Formula, Space group, Theory, Spin polarisation of current [%]
UY₃Li₄S₈, "R3̄m, #166", r²SCAN, 99
PuCm₂O₆, "P3̄m1, #164", r²SCAN+U, 100
EuTcP₂O₈, "C2/m, #12", r²SCAN, 100
AgSeO3, P21/m, r²SCAN+rVV10, 1